First-principles data

formula	symmetry	functional	result
RuSn₂	I4/mcm, #140	HISS	density of states within about 0.2 eV of the Fermi level 0.422 states/eV per atom
InGa₅P₃Sb₃	P3m1, #156	MACE-MPA-0 (machine-learned potential)	volume 26.3 Å³ per atom